HSE06 gives Os incorporated on the Si sublattice (Os_Si) in 4H-SiC (P63mc, #186) (4H polytype, charge +1, spin 1/2, on the quasi-cubic site of Si, about Cs symmetry, nucleus: C with 3 Si at 1.90 Å and 1 Os at 1.97 Å, 1.97 Å from the atom with the most spin) a principal ¹³C hyperfine value (smallest in size) of -3.26 MHz, a principal ¹³C hyperfine value (middle in size) of -12.8 MHz, a principal ¹³C hyperfine value (largest in size) of -14.0 MHz and a core-polarization part of the isotropic ¹³C hyperfine coupling of -1.48 MHz.